Calculations on the near-interface arsenic dangling bond (backed by two gallium atoms and one aluminum atom) in a stack of Al2O3 on arsenic-terminated GaAs(001) (1.0 Å into the GaAs from interface 2, the lower As-terminated (001) face of GaAs against Al2O3, total charge 0, reaction: among the atoms of As• + HF, a step that breaks As-H and Al-F and forms As-H and Al-F) with HSE06 (remark: one path at one site in one model; the dangling bond's spin starts on another atom; an end point may not be fully relaxed; not checked against measurements) yield an energy of the initial state relative to the neutral passivated site alone and a free H atom of -2.96 eV and an energy of the final state relative to the neutral passivated site alone and a free H atom of -1.87 eV.